Calculated properties

RbKMg2F6 (No. 225) was studied in DFT-PBEsol, where its birefringence Δn (ne − no) equals 0.000.